Simulation summary

ThCr2Si2-type Ir₂Si₂Tb by r2SCAN meta-GGA → terbium 5d occupation number per atom 2.2, E$_F$-referenced center of mass of the occupied Tb 5d partial DOS -3.28 eV, iridium 5d occupation number per atom 8.1, E$_F$-referenced center of mass of the occupied Ir 5d partial DOS -3.85 eV, silicon 3p occupation number per atom 2.8, E$_F$-referenced center of mass of the occupied Si 3p partial DOS -4.67 eV
La$_2$Pd$_4$InSi$_3$ in P-4m2 by r2SCAN meta-GGA → lanthanum 5d occupation number per atom 2.1, E$_F$-referenced center of mass of the occupied La 5d partial DOS -2.51 eV, lanthanum 4f occupation number per atom 0.2, E$_F$-referenced center of mass of the occupied La 4f partial DOS -2.08 eV, palladium 4d occupation number per atom 9.2, E$_F$-referenced center of mass of the occupied Pd 4d partial DOS -3.72 eV